| crystal | space group | functional | result |
|---|---|---|---|
| C13H13N3O6 | P-1 | r²SCAN+rVV10 | distance to the convex hull 383 meV/atom; E_coh 4.85 eV per atom; crystal density 1.61 g/cm3 |
| cesium lead copper sulfide CsPbCuS2 | P2/c | r²SCAN+rVV10 | distance to the convex hull 59 meV/atom; E_coh 3.58 eV per atom; crystal density 5.07 g/cm3; energy of formation including the spin-orbit interaction -0.707 eV per atom |